First-principles data

Al2 As6 Ga3 In1(100) surface in #5, 12.1 Å thin film
functional: HISS+SOC
E_vac − E_VBM: 5.7 eV

Ni1 Pt2 Si3 Ti3(100) surface in #44, 8.1 Å thin film
functional: HSE06
E_vac − E_VBM: 4.2 eV

As1 Ba1 Ca1 Cd1 P1(110) surface in #36, 12.7 Å thin film
functional: SCAN
E_vac − E_VBM: 3.0 eV

Ga2 O7 Ti2(010) surface in #14, 4.9 Å thin film
functional: PBEsol
E_vac − E_VBM: 6.9 eV

Cd1 Hg4 Se4 Te1(100) surface in #119, 4.4 Å thin film
functional: HSE06
E_vac − E_VBM: 5.7 eV

La1 P1 Se1(110) surface in #62, 10.3 Å thin film
functional: LDA
E_vac − E_VBM: 4.0 eV

Ba1 Na2 Se4 Si1(100) surface in #121, 11.1 Å thin film
functional: r2SCAN
E_vac − E_VBM: 5.9 eV

Bi1 Ga1 Sn1 Te1 in #160, nanosheet, 2L
functional: HSE06+D3(BJ)
remark: doubtful
E_vac − E_VBM: 4.1 eV

Cs2 Mn1 O4 Rb1(100) surface in #44, 15.7 Å thin film
functional: HISS
E_vac − E_VBM: 5.2 eV

HfZrS4 in C2/c, sheet, 2 layers
functional: r2SCAN+D3(BJ)+SOC
E_vac − E_VBM: 6.7 eV

As2 Na1 Pb2 Rb1(11-20) surface in #156, 8.5 Å thin film
functional: HISS
E_vac − E_VBM: 3.6 eV

As1 S1 Sb1 Sc2 Te5, nanosheet
functional: optB88-vdW
remark: doubtful
E_vac − E_VBM: 5.1 eV